Calculated properties

crystal, symmetry, method, result
RbLaVS₄, P1̄, r2SCAN+rVV10, electron effective mass along an axis tilted 17 degrees from [110] 2.6 m_0; electron effective mass along an axis tilted 19 degrees from [11̄0] 4.5 m_0; electron effective mass at 10° from the normal to the ab plane 13 m_0
KSrNpO4, I4mm, r²SCAN, conduction-band effective mass parallel to the ab plane 2.5 m_0
LiAgPbBr4, Imma, r2SCAN+rVV10, effective electron mass in the b direction 0.31 m_0; electron effective mass along c 0.74 m_0; electron mass parallel to the a-axis 0.88 m_0
SnP₄O₁₂, Pbcn, r²SCAN, electron mass parallel to the a-axis 0.66 m_0; electron effective mass along c 0.76 m_0; effective electron mass in the b direction 1.2 m_0